Computed values

Crystal  Space group  Case  Functional  Result
tetragonal Ba₅AuZn₄  P4/mmm  ε_[100] = +1.5%, uniaxial  DFT (PBEsol)  DOS within ~0.2 eV of EF 0.861 states/eV per atom; σ (uniaxial, tension positive) 0.476 GPa
cubic LiZrCoSi  F4̄3m  -  HSE06 hybrid DFT  E_f -0.51 eV per atom
LaMnSiN  P4/nmm  -  DFT-LDA  E_f -1.07 eV per atom
monoclinic IrPd₃Ge₄  Pm  -  r2SCAN meta-GGA  lattice constant a 5.717 angstrom; unit-cell edge length b 3.568 angstrom; cell length c 6.264 angstrom; crystal density 10.42 g/cm³; average nearest-neighbor distance 2.475 angstrom; β (conventional cell) 90.21 degrees